Simulation summary

At the HSE level, Si_Hf–Sc_Hf in m-hafnium dioxide (charge 0, spin 1/2, about C1 symmetry, nucleus: Si with 5 O at 1.67 to 1.84 Å, part of the defect, 1.73 Å from the atom with the most spin) (remark: a lower, rearranged state exists; the isotropic part lacks core polarization) shows a weakest principal silicon-29 hyperfine coupling of 19.8 MHz, a ²⁹Si A-tensor principal component of second-largest magnitude of 21.0 MHz and a ²⁹Si HF tensor principal value A_ii (largest in magnitude) of 21.6 MHz.

According to HSE, Zn_Ga–Si_As in gallium monoarsenide (charge -1, spin 1/2, about C3v symmetry, nucleus: Si with 3 Ga at 2.38 Å and 1 Zn at 2.55 Å, part of the defect and with the most spin) (remark: the isotropic part lacks core polarization) has a weakest principal silicon-29 hyperfine coupling of 7.23 MHz, a ²⁹Si A-tensor principal component of second-largest magnitude of 7.23 MHz and a ²⁹Si HF tensor principal value A_ii (largest in magnitude) of -136 MHz.

According to HSE, Ga on Si's site next to S on O's site in α-quartz SiO2 [P3221] (charge 0, spin 1/2, about C1 symmetry, nucleus: Si with 3 O at 1.59 to 1.60 Å and 1 S at 2.12 Å, 2.12 Å from the atom with the most spin) (remark: the isotropic part lacks core polarization) has a weakest principal silicon-29 hyperfine coupling of 24.1 MHz, a ²⁹Si A-tensor principal component of second-largest magnitude of 24.6 MHz and a ²⁹Si HF tensor principal value A_ii (largest in magnitude) of 26.0 MHz.

At the HSE level, P on Si's site next to P on Si's site in HfSiO4 [I41/amd] (charge +1, spin 1/2, about C1 symmetry, nucleus: Si with 4 O at 1.62 to 1.63 Å, 5.51 Å from the atom with the most spin) (remark: this charge is never the stable one; the isotropic part lacks core polarization) shows a weakest principal silicon-29 hyperfine coupling of -1.52 MHz, a ²⁹Si A-tensor principal component of second-largest magnitude of -1.60 MHz and a ²⁹Si HF tensor principal value A_ii (largest in magnitude) of -2.18 MHz.

At the HSE level, C on Si's site next to N on C's site in 4H-SiC [P63mc] (4H polytype, charge 0, spin 1/2, on the hexagonal site of C and the quasi-cubic site of Si, about Cs symmetry, nucleus: Si with 4 C at 1.88 to 1.94 Å, 3.05 Å from the atom with the most spin, mean of 2 alike) (remark: the isotropic part lacks core polarization) shows a weakest principal silicon-29 hyperfine coupling of -17.5 MHz, a ²⁹Si A-tensor principal component of second-largest magnitude of -18.3 MHz and a ²⁹Si HF tensor principal value A_ii (largest in magnitude) of -23.8 MHz.

According to HSE, V_O in zircon-type ZrSiO4 (charge +1, spin 1/2, about Cs symmetry, nucleus: Si with 3 O at 1.61 Å, with the most spin) (remark: this charge is never the stable one; the isotropic part lacks core polarization) has a weakest principal silicon-29 hyperfine coupling of -451 MHz, a ²⁹Si A-tensor principal component of second-largest magnitude of -452 MHz and a ²⁹Si HF tensor principal value A_ii (largest in magnitude) of -574 MHz.